DFT results

When MoWGe2Si2 (Amm2) (m/n superlattice, m = 1, n = 1) is calculated with MACE-MPA-0 (machine-learned potential), the GH is 147.8 GPa and the Young's modulus (Voigt–Reuss–Hill average) is 356.6 GPa.

We ran HSE06@PBE on a sheet of InGaS2 (two layers, turned 180°, S over In) (remark: doubtful) and found that its valence band maximum below the vacuum level is 6.86 eV.